{"formula": "Ge1 Rh1 Zr1", "sg": "P-62m, #189", "xc": "r²SCAN", "volume [Å³/atom]": 16.6}
{"formula": "Au2 Li7 N3", "sg": "R-3m, #166", "xc": "r²SCAN", "volume [Å³/atom]": 11.5}
{"formula": "Cs1 In1 S4 Si1", "sg": "I222, #23", "xc": "r2SCAN+rVV10", "volume [Å³/atom]": 31.0}
{"formula": "Hg1 S4 Sc2", "sg": "Fd-3m, #227", "xc": "r²SCAN", "volume [Å³/atom]": 22.4}